Computed values

Task: estimate the HSE06 on r2SCAN geometries result for a Ga atom (neighbours O at 1.81, 1.82 and 2.00 Å; nearest metal Ga at 2.65 Å; 2.53 Å from the defect) with the most spin in its sphere at an O vacancy holding one H (charge 0; as H on metal; the missing O was bonded to 2 Ga and 2 Zn; nearest metals Zn at 1.7 Å, Ga at 2.1 Å, Zn at 2.4 Å, Ga at 2.5 Å and Ga at 3.5 Å) in amorphous gallium zinc oxide with an atomic Ga:Zn ratio of 2:1 (remark: a learned potential made the glass; this form is never the stable one in HSE06).
Answer: net s spin on the atom (in its PAW sphere) 0.085 electrons, net p spin on the atom (in its PAW sphere) 0.086 electrons and net d spin on the atom (in its PAW sphere) 0.019 electrons

Task: estimate the rev-vdW-DF2 result for the band of the rock of CH3 bonded to O (4 modes per cell) at the reacting site after the step O-H* + Si(nPr)(OMe)3 → O-Si(nPr)(OMe)2* + MeOH on α-cristobalite SiO2(101) with 4.9 single silanols per nm² (1.6 nm² cell) (remark: such values missed their lab check in r2SCAN+rVV10; the product may have lower forms).
Answer: harmonic wavenumber (intensity-weighted mean) 1166 cm-1

Q: What does HSE06 on r2SCAN geometries give for an O atom (bonded to 1 In, 2 Ga and 1 Zn; 3.71 Å from the defect) at an O vacancy holding two H (charge 0; as two H on metals; the missing O was bonded to 3 Zn; nearest metals Zn at 1.6 Å, Zn at 2.1 Å, Zn at 2.3 Å, Zn at 3.1 Å and In at 3.7 Å) in amorphous phase of InGaZnO4 (270 K/ps quench) (remark: such values missed their lab check; a learned potential made the glass)?
A: The quadrupole coupling C_Q of ¹⁷O is 3.29 MHz.

Task: estimate the r²SCAN result for an In atom (neighbours O at 2.08, 2.13, 2.14, 2.16 and 2.18 Å; nearest metal In at 3.24 Å; 2.47 Å from the defect) at an O vacancy (charge +2; the missing O was bonded to 1 In, 1 Ga and 2 Zn; nearest metals Zn at 2.1 Å, In at 2.5 Å, Ga at 2.6 Å, Zn at 2.7 Å and Zn at 3.5 Å) in amorphous In-Ga-Zn oxide (In:Ga:Zn = 4:2:3) (remark: such values missed their lab check, which had only other elements; a learned potential made the glass; includes a lasting rearrangement of the glass).
Answer: quadrupole coupling C_Q of ¹¹⁵In 240 MHz and field-gradient asymmetry η 0.34

Task: estimate the ωB97M-V//ωB97X-D3(BJ) result for the gas-phase dissociation Hf(vinyl)Cl3⁺ → HfCl3⁺ + C2H3 (remark: not checked against measurements).
Answer: dissociation energy at 0 K 2.09 eV

Task: estimate the CCSD(T) with measured sublimation enthalpies and rev-vdW-DF2's formation energy of the solid result for the reaction NiCp2(g) + 1/2 Si2H6(g) → NiSi(s) + 2 CpH(g) + 1/2 H2(g).
Answer: reaction enthalpy at 298 K -1.50 eV

Task: estimate the r²SCAN result for an O vacancy with added F near the interface of Si4O5N2 on Si(001) (0.3 Å into the amorphous Si4O5N2 from interface 1) (remark: one site in one model; not checked against measurements).
Answer: binding energy (positive if bound) relative to interstitial F 4.7 Å into the amorphous Si4O5N2 (Fermi level at mid-gap of Si) 0.75 eV and binding energy (positive if bound) relative to interstitial F 4.7 Å into the amorphous Si4O5N2 (Fermi level at the CBM of Si) 0.49 eV

Task: estimate the HSE06+rVV10 on r2SCAN+rVV10 geometries result for a single Ni adatom on free-standing graphene containing a reconstructed V2(555-777) divacancy (remark: the same calculation in r2SCAN+rVV10 missed its lab check).
Answer: binding energy (at its deepest site, against the free atom, positive if bound) 1.98 eV, energy relative to the free atom (at the transition state for passing through) 0.90 eV, energy relative to an adatom on the pristine sheet (at its deepest site) -1.42 eV and energy relative to an adatom on the pristine sheet (at the transition state for passing through) 1.47 eV

Q: What does RPBE on r2SCAN geometries give for Ir on Ni's site in amorphous Ni60Nb40 (mean over sites) (remark: the same calculation in r2SCAN missed its lab check; a learned potential made the glass; only 2 sites gave a value; sites were chosen for an easy hop of the host's atom)?
A: The activation energy of the vacancy hop relative to Ni's own (barrier difference less binding) is -0.01 eV.

Task: estimate the ωB97X-D3(BJ) result for the reactant complex of the gas-phase ligand exchange MoCl4 + SiH2Cl2 → MoHCl3 + SiHCl3 (triplet).
Answer: Si-Cl distance (bond that the reaction forms) 3.28 Å and Si-Cl Mayer bond order (bond that the reaction forms) 0.06

Task: estimate the r2SCAN+rVV10 result for a shorted FeCAP made of (001)-oriented Pca21 Hf0.5Zr0.5O2 and Pd(111) electrodes (ordered alloy, 8 cation layers thick, Pd (fcc) strained to the film's in-plane lattice, single-domain state, abrupt interfaces, polarization zero at cubic fluorite, layer 1 on the negative bound-charge side) (remark: not checked against measurements; the electrode is strained by up to 5.4%).
Answer: density of states at the Fermi level in cation plane 7 0.0078 per eV per cation and density of states at the Fermi level in cation plane 8 0.039 per eV per cation

Task: estimate the r2SCAN+rVV10 result for SiH2(NMe2)2 adsorbed on amorphous Al2O3 with 7.2 OH per nm² (non-dissociative adsorption, θ = 0.90 nm⁻²) (remark: one small patch, and a learned potential made the glass; the surface is metastable, as it has a lower form).
Answer: net Bader charge on the adsorbate 0.03 e and vacuum level shift on adsorption -0.89 eV

Q: What does HSE06+rVV10 on r2SCAN+rVV10 geometries give for one Li atom on free-standing monolayer 1T-HfS2 with two S vacancies, one in each face and as close as they can be (remark: the same calculation in r2SCAN+rVV10 missed its lab check; a site away from the opening is lower)?
A: The binding energy (at its deepest site, against the free atom, positive if bound) is 2.79 eV and the energy relative to an adatom on the pristine sheet (at its deepest site) is -0.04 eV.

Task: estimate the rev-vdW-DF2//r2SCAN+rVV10 result for the reaction MoO2Cl2 → MoO2Cl* + Cl* at a full inhibitor layer of 1,3-dimethylimidazol-2-ylidene (bound by IMe → C5H7N2* + ½ H2; 2.6 per nm²), less one molecule per cell, on clean Mo(110) surface (1.54 nm² supercell) (remark: not checked against measurements; a structure isn't fully relaxed; from a constrained structure, not a true saddle; its electronic state is in doubt).
Answer: transition-state energy (relative to the separated reactants) -3.87 eV and activation barrier (from the adsorbed state) 0.89 eV

Q: What does ωB97M-V//ωB97X-D3(BJ) give for gaseous WEtF4 (name: ethyltetrafluorotungsten) (remark: not checked against measurements)?
A: The adiabatic ionization energy is 8.31 eV.

Q: What does optB88-vdW//rev-vdW-DF2 give for cyclo[CH(SiI)CHCHCHCH]* → cyclo[CH(Si)CHCHCHCH]* + I* on Si-terminated IrSi(011) (b < a < c) (remark: the same calculation in rev-vdW-DF2 missed its lab check)?
A: The activation barrier from the adsorbed reactant is 0.38 eV.

Task: estimate the r2SCAN+rVV10 result for an interstitial O at the 180° domain wall on (010) in polar orthorhombic (Pca21) HfO2 (locally Pbca wall with tetragonal-mode reversal but no polar-layer shift, one q = -2 defect per 53 Å² of wall, located at (0, 0, 0.5) in the non-polar parent cell) (remark: not checked against measurements; the defect partly reverses its neighbours; the defect changes its form as the wall passes; uncorrected for its images' field, which can attract the wall).
Answer: size of its energy difference between the two domains 0.000 eV

Task: estimate the ωB97M-V//ωB97X-D3(BJ) result for gaseous Al(CF3)Cl (name: chloro(trifluoromethyl)aluminium).
Answer: root-mean-square radius of the extra electron's orbital in the relaxed anion 2.0 Å

Task: estimate the r²SCAN result for an O atom (bonded to 1 Ga and 3 Zn; to 1 Ga and 2 Zn without the defect; 2.55 Å from the defect) at interstitial H (charge -1; as H on metal; nearest metals Zn at 1.7 Å, Zn at 1.7 Å, Zn at 2.9 Å, Ga at 3.0 Å and Zn at 3.3 Å) in In-Ga-Zn oxide (amorphous, 1:3:6 metal atomic ratio) (remark: not checked against measurements; a learned potential made the glass; usually not the lowest form at this charge; includes a lasting rearrangement of the glass; without the cell's charged background, about 0.2 eV higher per unit of positive charge; with the core hole its sign may differ).
Answer: initial-state O 1s binding-energy shift (relative to its element's mean in the defect-free film) 0.43 eV and initial-state O 1s binding-energy shift (relative to the same atom without the defect) 0.55 eV

Q: What does HSE06 on r2SCAN+rVV10 geometries give for an SnS-type monolayer of GeS (at +4% biaxial strain, relaxed from a polar start) (remark: not checked against measurements)?
A: The calculated band gap is 2.6 eV.

Task: estimate the r2SCAN+rVV10 result for Co-substituted m-phase Hf0.5Zr0.5O2 (P21/c) with a Co cation fraction of 6.25% and a compensating O-vacancy fraction of 3.12% (relaxed lattice parameters and positions (zero stress), one Hf15Zr15Co2O62 SQS, no configurational averaging).
Answer: effective coordination number of Co 5.5, mean bond length of Co 2.111 Å, effective coordination number of Hf 6.6, mean bond length of Hf 2.121 Å, effective coordination number of Zr 6.5 and mean bond length of Zr 2.131 Å

Q: What does r2SCAN+rVV10 give for the reaction HfI4 → HfI3* + I* (with one of the surface's OH pulled off it and onto the Hf in the product's settled form) on Cu2O(100) with a bridging OH density of 5.6 nm⁻², as a model of the native oxide on Cu (1.43 nm² supercell) (remark: the saddle covers only part of the step)?
A: The Hf-O distance at the transition state (a bond that the reaction forms) is 2.03 Å, the I-Cu distance at the transition state (a bond that the reaction forms) is 2.86 Å, the Hf-I distance at the transition state (a bond that the reaction breaks) is 2.91 Å, the lower bound on the transition state's imaginary frequency is 32 cm-1 and the zero-point correction to the transition-state energy (relative to the separated reactants) is -0.01 eV.

Q: What does PBEsol on HSE06 geometries give for As on N's site in wurtzite AlN [P63mc] (charge +1, spin 1/2, about C3v symmetry, nucleus: Al with 4 N at 1.86 to 1.93 Å, 4.77 Å from the atom with the most spin, mean of 3 alike)?
A: The net spin on the atom (in its Voronoi cell) is 0.007 electrons.

Task: estimate the r2SCAN+rVV10 result for an F atom (bonded to Si and Ti of the surface; one of 2 alike) of reacted octafluorocyclobutane (split into F (on Ti), C4F5 (on Ti) and 2 × F (on Si and Ti)) on clean (001) face of TiSi2 in the C54 structure (surface coverage 0.64 nm⁻²) (remark: the thin slab distorts; the surface is metastable, as it has a lower form; other products may be lower).
Answer: bond length F-Si (to the surface) 1.77 Å, bond length F-Ti (to the surface) 2.18 Å and height above the adsorbate-free surface's top heavy atom 1.4 Å

Task: estimate the B2GP-PLYP-D3(BJ)//ωB97X-D3(BJ) result for the Ir(CO)2(NO)⁻ + CO⁺ ion-pair channel of gas-phase Ir(CO)3(NO) under electron impact (remark: not checked against measurements; spin-contaminated).
Answer: thermochemical threshold energy at 0 K 13.80 eV

Q: What does scalar-relativistic CCSD(T) give for a pair of neutral Ca and La atoms in vacuum (lowest electronic state found, relative to the separated-atom limit) (remark: not checked against measurements)?
A: The interaction energy (0.9 Å apart) is 269.7 eV, the interaction energy (1 Å apart) is 183.9 eV, the interaction energy (1.1 Å apart) is 123.4 eV, the interaction energy (1.2 Å apart) is 84.88 eV, the interaction energy (1.3 Å apart) is 59.48 eV and the interaction energy (1.4 Å apart) is 42.57 eV.

Q: What does harmonic transition-state theory on rev-vdW-DF2 give for the reaction NH3* → NH2* + H* on Ru(0001) precovered with 9.8 NH per nm² (1.02 nm² cell) (remark: this method missed its lab check on clean surfaces' barriers; the layer rearranges into a higher form than its reference, and a lower one may exist)?
A: The log10 of the forward rate constant in s⁻¹ (200 °C) is 2.5, the log10 of the forward rate constant in s⁻¹ (300 °C) is 4.4, the log10 of the forward rate constant in s⁻¹ (400 °C) is 5.8, the log10 of the backward rate constant in s⁻¹ (300 °C, per site at unit coverages) is 7.3 and the log10 of the reaction probability per collision from the gas (300 °C, if the layer doesn't block it) is -7.7.

Q: What does optB88-vdW//rev-vdW-DF2 give for SiI* + H* → HI* + Si* on an Si-terminated Mo3Si(110) slab (remark: not checked against measurements)?
A: The reaction energy (each species adsorbed separately) is 0.60 eV.

Task: estimate the ωB97M-V/SMD//B3LYP-D4 result for the fifth intermediate in the aqueous cleavage of the Ge-O bond of Ge(OH)2F-OSiH3 (a cluster model of SiGe's oxide) by HF with H3O⁺ (3 further explicit waters, etchant at 1 mol/L, its parts already together, associative path; at this point: adduct).
Answer: Ge-O Wiberg bond order (bond to the leaving group) 0.44, intrinsic atomic orbital charge on the central Ge 1.79 e and intrinsic atomic orbital charge on the leaving O -0.83 e

Q: What does RPBE//r2SCAN+rVV10 give for the reaction F(g) → F(surface) on F-covered Al(111) at a coverage of 1.2 F atoms/nm², starting from the clean surface (0.83 nm² surface cell) (remark: r2SCAN+rVV10 missed its lab check)?
A: The mean reaction energy (from zero up to this coverage) is -4.82 eV.

Q: What does DLPNO-CCSD(T)/CBS//B3LYP-D4 plus ωB97M-V/SMD solvation give for the aqueous-phase reaction of HCl with Si(SiH3)F2-SiH3 (Si cluster model) that breaks the Si-Si bond (associative reaction path, 1 M etchant as a preformed complex, 3 added explicit waters) (remark: this method missed its lab check)?
A: The Gibbs energy barrier at 25 °C (largest rise from the reactants or any minimum reached first) is 124.8 kJ/mol and the log10 of the Eyring rate per bond in s⁻¹ (25 °C, 1 mol/L of preassociated etchant) is -9.1.

Q: What does r2SCAN+rVV10 give for a free-standing (110) film of 5 cation layers cut from rutile (P42/mnm) SnO2 (bare) (remark: not checked against measurements; the k-mesh can miss a band edge)?
A: The electron affinity (from the bulk band edge, mean of both faces) is 6.43 eV.